Crystal; Symmetry; System; Method; Remark; Result; measured
orthorhombic Fe7Pt; Pmmm, no. 47; -; DFT (PBEsol); -; "lattice parameter a 2.851 Å; unit-cell edge length b 4.092 Å; length of lattice vector c 8.084 Å; ρ_calc 10.32 g/cm3; nearest-neighbor distance averaged over all atoms 2.437 Å"; -
Ru3Cu4; R3m; -; PET-OMat-S (machine-learned potential); -; bulk modulus B 189 GPa; -
tetragonal BaYMn4P4; P4/mmm, no. 123; at a pressure of 6 GPa; SevenNet-l3i5 (machine-learned potential); -; cell volume per atom 15.6 Å³/atom; -
trigonal Mg3HfCo8; P3m1, no. 156; -; MACE-MPA-0 (machine-learned potential); -; "c44 53.88 GPa; ν (Hill average) 0.313; polycrystalline P-wave velocity 5.365 km/s; polycrystalline transverse sound velocity 2.801 km/s; Debye characteristic temperature from elastic data 393.4 K"; -
tetragonal LaSrO2Br; I4mm, no. 107; -; DFT (PBEsol); -; "Voigt–Reuss–Hill shear modulus 11.39 GPa; modulus of elasticity (Hill average) 31.06 GPa; c11 101.3 GPa; c12 28.32 GPa; c13 15.34 GPa"; -
LaNb2Si2C; P4/mmm; -; DFT (PBEsol); -; density of states within about 0.2 eV of the Fermi energy 0.523 states/eV per atom; -
rhombohedral Co2Ag2Cu3; R3m, no. 160; -; PET-OMat-S (machine-learned potential); -; bulk modulus B 132 GPa; -
orthorhombic C4H16Cl6N2Pt; Immm, no. 71; at a pressure of 8 GPa; rVV10; -; cell volume per atom 9.8 Å³/atom; -
triclinic Zr3VTa6Si8; P1, no. 1; -; r2SCAN meta-GGA; doubtful; cell volume per atom 16.3 Å³/atom; -
monoclinic LaPtAl; C2/m, no. 12; -; HSE06 hybrid DFT; -; computed band gap E_g 0.00 eV; -
orthorhombic Ga2O3; Pnma, no. 62; -; rev-vdW-DF2; -; computed direct band gap 1.518 eV; Ga2O3 (β, monoclinic, C2/m): smallest direct gap = 4.76 eV
rhombohedral Au5Ge; R32, no. 155; -; MACE-MPA-0 (machine-learned potential); without LO-TO splitting; highest optical phonon frequency at Γ 124 cm-1; -
KGaBr6; P1; on the lattice of RbGaBr6; DFT (PBEsol); -; "Voigt–Reuss–Hill shear modulus 1.63 GPa; modulus of elasticity (Hill average) 4.30 GPa; ν (Hill average) 0.319; polycrystalline P-wave velocity 1.377 km/s; polycrystalline transverse sound velocity 0.711 km/s"; -
orthorhombic MnFe3Co3; Fmm2, no. 42; -; MACE-MPA-0 (machine-learned potential); -; bulk modulus B 164 GPa; -
cubic Cs2PdH6; Fm-3m, no. 225; -; HSE06 hybrid DFT; -; bulk modulus B 12 GPa; -
orthorhombic Cu4Cd2HfSnS8; Amm2, no. 38; +0.8% strain applied along the [100] axis; HSE06 hybrid DFT; -; "lattice parameter a 8.023 Å; unit-cell edge length b 7.957 Å; length of lattice vector c 10.79 Å; ρ_calc 4.978 g/cm3; nearest-neighbor distance averaged over all atoms 2.380 Å; shortest bond length from Hf to its first coordination sphere 2.397 Å"; -